Simulation summary

1. Si-Si bond cleavage in SiH₂(OH)-SiH₃ (a cluster model of silicon) by NH₂O⁻ in aqueous solution, 3 further explicit waters, etchant at 1 mol/L, associative path: DLPNO-CCSD(T)/CBS//B3LYP-D4 plus ωB97M-V/SMD solvation (remark: this method missed its lab check) ΔG‡ at 25 °C (maximum rise in G from the reactants or any prior minimum) 32.7 kJ/mol, log10 of the reaction rate per bond in 1/s from the Eyring equation at 25 °C with 1 M etchant 7.1
2. alpha-AlF₃ (011̄2), 6-fold coordinated site, reaction AlBr* + F* + SiBr4(g) → AlBr2* + SiFBr3(g) at a top Al atom (originally bonded to 6 F), 1.92 nm² cell: HSE06-D3(BJ)//r2SCAN+rVV10 (remark: not checked against measurements; a state may be metastable) reaction energy of the ligand's uptake 0.36 eV
3. beta-Ga₂O₃, complex formed by Ga-site Hf and a native O interstitial (Hf_Ga–Oᵢ), in its lowest form at each charge: r²SCAN (remark: not checked against measurements) minimum principal component of the elastic dipole tensor, charge state -1, Fermi level at the valence band maximum (positive for expansion) 16.9 eV, intermediate principal value of the elastic dipole tensor (positive = expansive) for charge state -1, Fermi level at the VBM 22.9 eV, elastic dipole tensor, max. principal value (q = -1, EF at VBM, > 0 for expansion) 23.7 eV
4. amorphous-phase In₂O₃, O atom (bonded to 3 In; 3.41 Å from the defect) at interstitial H (charge -1; as H on metal; nearest metals In at 1.7 Å, In at 3.1 Å, In at 3.1 Å, In at 3.2 Å and In at 3.5 Å): r²SCAN (remark: not checked against measurements; a learned potential made the glass; usually not the lowest form at this charge; includes a lasting rearrangement of the glass; without the cell's charged background, about 0.2 eV higher per unit of positive charge; with the core hole its sign may differ) initial-state O 1s core-level binding energy shift relative to the O average in the defect-free film -0.22 eV, initial-state oxygen 1s core-electron binding energy minus that of the same atom without the defect 0.06 eV